Computed values

manganese iron cobalt boride MnFe<sub>2</sub>CoB<sub>2</sub> (Cm) by PBE → formation energy -0.3 eV/atom
ordered Hf<sub>0.75</sub>Zr<sub>0.25</sub>O<sub>2</sub> (P-4m2) by r²SCAN (remark: doubtful: it includes the strain energy of another functional's geometry) → formation energy -3.8 eV/atom